First-principles data

## free-standing (110) slab of tetragonal (P42/nmc) ZrO₂ with 6 cation layers, Miller indices referred to a 3.6 × 3.6 × 5.2 Å cell, 1 HCl adsorbed per 26 Å² surface cell on each side
r²SCAN+rVV10 results
remark: not checked against measurements; it may have no barrier to the lower form; sensitive to the arrangement of H; only metastable; the k-mesh can miss a band edge
electron affinity Eea of the termination with the higher vacuum energy, using the bulk conduction band edge: 3.33 eV
electron affinity E_vac − EC (bulk EC, lower of the two faces' vacuum levels): 3.21 eV

## free-standing (101) slab of tetragonal (P42/nmc) Hf₀.₅Zr₀.₅O₂ with 5 cation layers, Miller indices w.r.t. a = 3.6, b = 3.6, c = 5.2 Å, alternating Hf/Zr planes, 1×(3O→2N) per face, 45 Å² cell
one-shot HSE06 on r²SCAN+rVV10 orbitals and geometries results
remark: not checked against measurements; it may have no barrier to the lower form; only metastable; the k-mesh can miss a band edge
electron affinity Eea of the termination with the higher vacuum energy, using the bulk conduction band edge: 2.13 eV
electron affinity E_vac − EC (bulk EC, lower of the two faces' vacuum levels): 1.77 eV

## a free-standing (101) film of 6 cation layers cut from anatase (I41/amd) TiO2, 2×1 cell, bare, doped with 1 Al for Ti and 1 F for O per 39 Å² cell, dopants in the second cation layer
one-shot HSE06 on r²SCAN+rVV10 orbitals and geometries results
remark: not checked against measurements; one-shot gaps come out too wide in this compound; the k-mesh can miss a band edge
χ (dopant-side surface): 4.28 eV
electron affinity χ on the far side of the film: 4.22 eV
calculated energy gap (counting any surface states): 4.16 eV

## substrate-free HfO₂ film with a thickness of 5 cation layers, cut parallel to the (111) plane of the polar Pca21 crystal, c as the polar axis, (1 O²⁻ added at +P, 1 O²⁻ removed at −P) per 45 Å²
r²SCAN+rVV10 results
remark: not checked against measurements; the k-mesh can miss a band edge
bulk-based EA of the positively polarized surface: 1.42 eV

## free-standing HfO₂ slab (parent phase: monoclinic P21/c, orientation: (001), cation layers: 6), 1 Ti (on Hf) per 53 Å² 2×1 cell, clean faces, dopants in the first cation layer
r²SCAN+rVV10 results
remark: not checked against measurements; includes a lasting rearrangement of the host; the k-mesh can miss a band edge
χ (dopant-side surface): 4.33 eV
calculated energy gap (counting any surface states): 3.08 eV

## a free-standing (110) film of 2 cation layers cut from rutile (P42/mnm) SnO2, bare
r²SCAN+rVV10 results
remark: not checked against measurements; the k-mesh can miss a band edge
electron affinity measured from the bulk EC to the mean of the two surface vacuum levels: 6.56 eV

## free-standing (100) AlN slab (bct, P42/mnm) comprising 6 cation layers, hkl for a 5.3 × 5.3 × 3.1 Å cell, 2×1 in-plane cell, +2 HF per face per 33 Å²
r²SCAN+rVV10 results
remark: not checked against measurements; sensitive to the arrangement of H; the k-mesh can miss a band edge
electron affinity measured from the bulk EC to the mean of the two surface vacuum levels: 4.03 eV

## a free-standing (101) film of 6 cation layers cut from anatase (I41/amd) TiO2, 2×1 cell, bare, doped with 2 La for Ti and 1 O vacancy per 39 Å² cell, dopants in the outermost cation layer
one-shot HSE06 on r²SCAN+rVV10 orbitals and geometries results
remark: not checked against measurements; one-shot gaps come out too wide in this compound; the k-mesh can miss a band edge
χ (dopant-side surface): 3.16 eV
electron affinity χ on the far side of the film: 4.20 eV
calculated energy gap (counting any surface states): 3.87 eV

## substrate-free alpha-Ga₂O₃ film (R-3c corundum) with (10-10) orientation and 10 layers of cations, Miller indices referred to a 5.0 × 5.0 × 13.4 Å cell, clean surface
one-shot HSE06 on r²SCAN+rVV10 orbitals and geometries results
remark: not checked against measurements; the k-mesh can miss a band edge
electron affinity measured from the bulk EC to the mean of the two surface vacuum levels: 4.01 eV